| formula | system | theory | remark | log10 of the first-order pre-exponential factor for reaction of the adsorbed species in s⁻¹ at 250 °C | log10(k/s⁻¹) from the adsorbed state at 250 °C |
|---|---|---|---|---|---|
| clean Cu(111) | reaction Ru(tmm)(CO)3 → Ru(tmm)(CO)2* + CO* (Ru(tmm)(CO)3 = tricarbonyl(trimethylenemethane)ruthenium) at a full inhibitor layer of methanethiol (bound by MeSH → CH3S* + ½ H2; 6.1 per nm²), less one molecule per cell,, surface cell area 1.48 nm², p = 10 Pa | transition-state theory on r2SCAN+rVV10 | not checked against measurements; a spectator ligand has slipped on or left its metal; an unconfirmed saddle; the inhibitors move aside, over an unknown barrier; the top may be a constrained point on the way into the layer; with estimated vibrations | 12.6 | -2.9 |
| a-HfO2 (6.7 OH/nm²) | reaction Si3H8 → SiH2(SiH3)* + SiH3*, surface cell area 1.19 nm², p = 10 Pa | transition-state theory on r2SCAN+rVV10 | this method missed its lab check on sticking probabilities; a higher saddle may lie on the way; a lower path may exist; one patch of a glass that a learned potential made; other bonds change too; with estimated vibrations | 11.0 | 1.2 |
| clean W(110) | reaction [C4H9S]* + AlCl3 → Cl* + [C4H9S]AlCl2* at a full inhibitor layer of butanethiol (bound by BuSH → C4H9S* + ½ H2; 6.1 per nm²), surface cell area 1.48 nm², p = 10 Pa | transition-state theory on r2SCAN+rVV10 | not checked against measurements; from a constrained structure, not a true saddle; the top may be a constrained point on the way into the layer; with estimated vibrations | 12.8 | -15.3 |
| clean TiN(100) surface | reaction [C5H7N2]* + Mo(CO)6 → [C5H7N2]Mo(CO)5* + CO at a full inhibitor layer of 1,3-dimethylimidazol-2-ylidene (bound by IMe → C5H7N2* + ½ H2; 3.4 per nm²), surface cell area 1.78 nm², p = 10 Pa | transition-state theory on r2SCAN+rVV10 | not checked against measurements; from a constrained structure, not a true saddle; its electronic state is in doubt; the adsorbed precursor is ionized, so this holds only at about one per cell; with estimated vibrations | 10.6 | -20.9 |